DFT results

When hexagonal Fe6AlGe in P-6m2, hexagonal (spin-polarized, FM) is calculated with WC, the total magnetic moment per atom is 1.53 μB per atom. When V2SSe3 in Pmn21 is calculated with hybrid DFT (HSE06), the total magnetic moment per atom is 0.38 μB per atom.